| compound | symmetry | case | functional | remark | result |
|---|---|---|---|---|---|
| ZnInGaO4 | R3m | Mn on Ga's site, ordered model, neutral, 4 unpaired electrons, 1e20 defects/cm³, averaged over directions | PBEsol (partly with r²SCAN force constants) + T-matrix and Boltzmann transport | the same calculation in r2SCAN missed its lab check; leaves out scattering by the defect's spin or reorientation; the real, disordered material conducts heat much less well | lattice thermal conductivity at room temperature with defect scattering from the mass difference only 22.7 W/mK; lattice thermal conductivity at room temperature with defect scattering from force-constant changes only 21.8 W/mK |
| alpha-Ga₂O₃ | R-3c | Ni substitutional on Ga (NiGa), charge state -1, 2 unpaired electrons, free-carrier scattering neglected, defect concentration 1 × 10²⁰ cm⁻³, directionally averaged | PBEsol (partly with r²SCAN force constants) + T-matrix and Boltzmann transport | the same calculation in r2SCAN missed its lab check on dopants that give free carriers; leaves out scattering by the defect's spin or reorientation | lattice thermal conductivity at room temperature with defect scattering from the mass difference only 15.2 W/mK |